tetragonal ordered K0.5Rb0.5AlO2 (No. 82) by r2SCAN+D3(BJ) -> E_form -2.83 eV per atom